With HSE06, we obtain for a Ga dangling bond (backed by three N) with added F near the interface of SiO2 on the polar faces of Al0.25Ga0.75N (0.5 Å into the Al0.25Ga0.75N from interface 1, the metal face, (0001), of Al0.25Ga0.75N against SiO2) (remark: one site in one model; the site was built around H, so may be tight; a lower structure may be missing; the passivant doesn't stay bonded at the defect; the defect moves or rebonds away from this site; not checked against measurements) a F binding energy (positive if bound) relative to interstitial F 4.8 Å into Al0.25Ga0.75N, Fermi level at the Al0.25Ga0.75N VBM of 4.15 eV.